Task: estimate the DFT (r2SCAN) result for the Y-Ru-Ga compound Y2RuGa2 (C2/m, no. 12).
Answer: resistivity–mean free path product along the worst axis 28.4 ×10⁻¹⁶ Ω m²

Q: What does DFT (r2SCAN) give for Y6Ge2PS3 (C2/m)?
A: The resistivity–mean free path product along the worst axis is 40.3 ×10⁻¹⁶ Ω m².